Simulation summary

* orthorhombic Fe3Pt2Ni7 (Pmmm): rSCAN density of states within about 0.4 eV of the Fermi energy 0.652 states/eV per atom, spin polarization ratio near the Fermi energy -54.45 %, maximum site-projected spin moment 3.317 μ_B
* FeGa2Te4 (P-42m), at 6 GPa: GGA-PBE (remark: doubtful) density of states within about 0.4 eV of the Fermi energy 0.402 states/eV per atom
* orthorhombic Mo3ReS8 (Imm2), +1.5% [100] uniaxial strain: r²SCAN (remark: doubtful) density of states within about 0.4 eV of the Fermi energy 0.243 states/eV per atom
* hexagonal W3NbS4Se4 (P-6m2): PBE+D3(BJ) (remark: doubtful) density of states within about 0.4 eV of the Fermi energy 0.228 states/eV per atom
* monoclinic Mg2Ni (C2/m), at a pressure of 20 GPa: LAK density of states within about 0.4 eV of the Fermi energy 0.337 states/eV per atom
* hexagonal Mn2PtNiSb2 (P-62m): GGA-PBEsol density of states within about 0.4 eV of the Fermi energy 0.631 states/eV per atom, spin polarization ratio near the Fermi energy -22.73 %, maximum site-projected spin moment 3.582 μ_B
* trigonal Ta4CN (P312), +1.6% (11-20) biaxial strain: GGA-PBEsol density of states within about 0.4 eV of the Fermi energy 0.326 states/eV per atom, E_strained − E_unstrained 10.04 meV per atom, half-trace of the in-plane stress tensor (compression negative) 7.598 GPa
* hexagonal Pd8In3Sb (P-6m2): GGA-PBEsol density of states within about 0.4 eV of the Fermi energy 0.428 states/eV per atom
* Ti2Pt3Se10 (P-3m1), +2.4% biaxial strain in the (0001) plane, other dimensions held: GFN1-xTB (tight binding) density of states within about 0.4 eV of the Fermi energy 0.831 states/eV per atom, E_strained − E_unstrained 8.542 meV per atom, half-trace of the in-plane stress tensor (compression negative) 3.053 GPa
* trigonal Nb5MoC3B3 (P3m1): GGA-PBEsol density of states within about 0.4 eV of the Fermi energy 0.444 states/eV per atom
* orthorhombic Co5Pd3Si2Ge2 (Pmm2): GGA-PBE density of states within about 0.4 eV of the Fermi energy 0.792 states/eV per atom, spin polarization ratio near the Fermi energy -18.39 %, maximum site-projected spin moment 0.656 μ_B
* tetragonal Cs3PtO2 (P4_2/mnm): GGA-PBE (remark: doubtful) density of states within about 0.4 eV of the Fermi energy 0.739 states/eV per atom
* α-Nb2C (Pnma), +1.6% [010] uniaxial strain: TPSS density of states within about 0.4 eV of the Fermi energy 0.462 states/eV per atom
* spinel MgV2O4 (Fd-3m): GGA-PBEsol (remark: not the ground state; doubtful) density of states within about 0.4 eV of the Fermi energy 0.638 states/eV per atom, spin polarization ratio near the Fermi energy 87.67 %
* VSnSe4 (P2/m), -3% uniaxial strain along [010]: DFT-LDA density of states within about 0.4 eV of the Fermi energy 0.566 states/eV per atom, maximum site-projected spin moment 0.802 μ_B
* trigonal ZrV5CN5 (P3m1): GGA-PBEsol density of states within about 0.4 eV of the Fermi energy 0.459 states/eV per atom